Compound	Space group	System	Functional	Theoretical bandgap energy [eV]	lab value
Mg5ZnO6	P4/mmm	at 4.5 GPa	r2SCAN0	6.10	-
Nb2WTaC4	P3m1, trigonal	-	BLYP	0.00	-
HfAgGa	Amm2	-	HSE06	0.00	-
SnI2 (stannous iodide)	R-3m, rhombohedral	cell parameters taken from PbI2	GW (G0W0@PBE)	2.75	unstrained SnI2 (C2/m): band gap 2.4 eV
Hg3S2Se	Pmn21	-	PBEsol	0.00	-
KCdSbBr3Cl3	P1	-	HSE06	3.90	-
Al2Ga2AsSb3	P3m1, trigonal	-	SCAN+rVV10	0.00	-
ZrGaInZnN4	Pm, monoclinic	-	HISS+SOC	2.32	-